First-principles data

decomposition of adsorbed Al(acac)(CH3) to adsorbed Al(CH3) and an adsorbed acetylacetonate ligand on the Al/Ni-terminated (110) surface of NiAl, acac: acetylacetonate by optB88-vdW//rev-vdW-DF2 (remark: the same calculation in rev-vdW-DF2 missed its lab check; DFT didn't follow the whole path) → activation energy from the adsorbed reactant 0.98 eV
the reaction Ta(NH)F4* → Ta(NH)F3* + F* on N-terminated ε-TaN(10-11) by rev-vdW-DF2 (remark: this method missed its lab check; the barrier may be too low, as DFT didn't follow the whole path) → activation energy from the adsorbed reactant 0.17 eV
elementary step CH3C(ads) → CH3(ads) + C(ads) on tetragonal MoSi2(112) with Si termination by r2SCAN+rVV10//rev-vdW-DF2 (remark: the same calculation in rev-vdW-DF2 missed its lab check) → activation energy from the adsorbed reactant 2.56 eV
CCHCHCHCC(a) → CCHCCHCC(a) + H(a) on the Ru(10-15) facet by r2SCAN+rVV10//rev-vdW-DF2 (remark: the same calculation in rev-vdW-DF2 missed its lab check; the barrier may be far too high, as the path may not begin at the reactant's lowest pose) → activation energy from the adsorbed reactant 1.46 eV
reaction MoH2Cp2* → MoH2(cyclo[CCHCHCHCH])(Cp)* + H* on Mo(110) precovered with 11.4 H per nm², surface cell area 1.75 nm² by r2SCAN+rVV10//rev-vdW-DF2 (remark: the same calculation in rev-vdW-DF2 missed its lab check on clean surfaces' barriers; an adsorbed state may be short-lived; the barrier may be far too high, as the path may not begin at the reactant's lowest pose) → activation energy from the adsorbed reactant 1.01 eV
reaction Me-amd* → CH3NC(CH3)NCH2* + H* on Ni/Si-terminated NiSi(111), Me-amd: N,N'-dimethylacetamidinate by optB88-vdW//rev-vdW-DF2 (remark: the same calculation in rev-vdW-DF2 missed its lab check) → activation energy from the adsorbed reactant 1.37 eV
the reaction AlHCl* → AlCl* + H* on Cu(111) by rev-vdW-DF2 (remark: this method missed its lab check) → activation energy from the adsorbed reactant 0.05 eV
AlHCl* → AlCl* + H* on Al/Ir-terminated IrAl(110) by RPBE//rev-vdW-DF2 (remark: a bond is so stretched that an adsorbate may be little more than its pieces) → activation energy from the adsorbed reactant 0.13 eV
the reaction Al(N(CH3)2)F* → AlF* + N(CH3)2* on Al-terminated Al3Ta(110) by optB88-vdW//rev-vdW-DF2 (remark: the same calculation in rev-vdW-DF2 missed its lab check) → activation energy from the adsorbed reactant 1.12 eV
surface reaction NbI(ads) → Nb(ads) + I(ads) on Si-terminated NbSi2(10-12) by rev-vdW-DF2 (remark: this method missed its lab check) → activation energy from the adsorbed reactant 0.78 eV
surface reaction Hacac(ads) → acac(ads) + H(ads) on Ir(211), Hacac: acetylacetone (enol), acac: acetylacetonate by optB88-vdW//rev-vdW-DF2 (remark: the same calculation in rev-vdW-DF2 missed its lab check) → activation energy from the adsorbed reactant 0.74 eV, transition-state level on the energy profile, with the gas-phase reactant as zero -1.53 eV
BH2F(a) → BH2(a) + F(a) on the Rh(211) facet by rev-vdW-DF2 (remark: this method missed its lab check; only an estimate, as no saddle converged) → activation energy from the adsorbed reactant 2.10 eV, transition-state level on the energy profile, with the gas-phase reactant as zero 0.03 eV